Calculated properties

huntite-type YGa₃(BO₃)₄
functional: DFT (r2SCAN)
strongest infrared line: 1247 cm-1
strongest infrared line's intensity: 7105 km/mol
total infrared intensity: 17400 km/mol
highest polar longitudinal frequency: 1442 cm-1

CoHfF₆ in R3̄, rhombohedral
functional: r²SCAN+U and HSE06
strongest infrared line: 495 cm-1
strongest infrared line's intensity: 1163 km/mol
total infrared intensity: 2486 km/mol
highest polar longitudinal frequency: 618 cm-1

Te₂SeO₇ in Pmn2₁, orthorhombic
functional: r²SCAN+rVV10 and r²SCAN
strongest infrared line: 624 cm-1
strongest infrared line's intensity: 1825 km/mol
total infrared intensity: 9242 km/mol
highest polar longitudinal frequency: 933 cm-1

SrAl₂O₄ in C2, monoclinic
functional: DFT (r2SCAN)
strongest infrared line: 658 cm-1
strongest infrared line's intensity: 387 km/mol
total infrared intensity: 4178 km/mol
highest polar longitudinal frequency: 946 cm-1

Cr2ZrO8 in Pmn21
functional: DFT (r2SCAN)
strongest infrared line: 816 cm-1
strongest infrared line's intensity: 3405 km/mol
total infrared intensity: 16568 km/mol
highest polar longitudinal frequency: 1090 cm-1

Cs₃FeBr₅ in I4/mcm, tetragonal
functional: r²SCAN+U+rVV10 and HSE06
strongest infrared line: 224 cm-1
strongest infrared line's intensity: 229 km/mol
total infrared intensity: 580 km/mol
highest polar longitudinal frequency: 259 cm-1

Ba₃Sr₉Al₄O₁₆F₄ in P422, tetragonal
functional: DFT (r2SCAN)
strongest infrared line: 692 cm-1
strongest infrared line's intensity: 4274 km/mol
total infrared intensity: 19586 km/mol
highest polar longitudinal frequency: 808 cm-1

Cd₄Be₃Si₃O₁₂Te in P4̄3n, cubic
functional: DFT (r2SCAN)
strongest infrared line: 913 cm-1
strongest infrared line's intensity: 4169 km/mol
total infrared intensity: 16551 km/mol
highest polar longitudinal frequency: 1005 cm-1

La₂NiPtO₆ in C2/m, monoclinic
functional: r²SCAN+U and HSE06
strongest infrared line: 576 cm-1
strongest infrared line's intensity: 1123 km/mol
total infrared intensity: 7431 km/mol
highest polar longitudinal frequency: 688 cm-1

LaYO₂Se in P2₁/m, monoclinic
functional: DFT (r2SCAN)
strongest infrared line: 329 cm-1
strongest infrared line's intensity: 1241 km/mol
total infrared intensity: 3930 km/mol
highest polar longitudinal frequency: 558 cm-1

Ca6Te5 in C2/m
functional: r²SCAN+rVV10 and r²SCAN
strongest infrared line: 181 cm-1
strongest infrared line's intensity: 551 km/mol
total infrared intensity: 2792 km/mol
highest polar longitudinal frequency: 211 cm-1

SrCaO₂ in I4₁/amd, tetragonal
functional: DFT (r2SCAN)
strongest infrared line: 169 cm-1
strongest infrared line's intensity: 1115 km/mol
total infrared intensity: 2653 km/mol
highest polar longitudinal frequency: 527 cm-1

tetragonal BiOI
functional: r²SCAN+rVV10 and r²SCAN
strongest infrared line: 246 cm-1
strongest infrared line's intensity: 1866 km/mol
total infrared intensity: 2630 km/mol
highest polar longitudinal frequency: 497 cm-1

Ba2HfO4 in I4/mmm
functional: DFT (r2SCAN)
strongest infrared line: 291 cm-1
strongest infrared line's intensity: 1708 km/mol
total infrared intensity: 6783 km/mol
highest polar longitudinal frequency: 640 cm-1

MnInAlF6 in P312
functional: r²SCAN+U and HSE06
strongest infrared line: 564 cm-1
strongest infrared line's intensity: 873 km/mol
total infrared intensity: 2736 km/mol
highest polar longitudinal frequency: 637 cm-1

LiInS₂ in Pna2₁, orthorhombic
functional: DFT (r2SCAN)
strongest infrared line: 312 cm-1
strongest infrared line's intensity: 201 km/mol
total infrared intensity: 1344 km/mol
highest polar longitudinal frequency: 410 cm-1